First-principles data

Pt3Co4Ni3 (P3m1) by DFT-HSE06 → N(E) within ~0.2 eV of EF 0.361 states/eV per atom, spin polarization ratio near the Fermi energy -31.57 %, largest atomic spin magnetic moment 2.244 μ_B
InZnAu2La (P4/nmm) by mBEEF (remark: doubtful: it includes the strain energy of another functional's geometry) → formation energy from the elements -0.68 eV per atom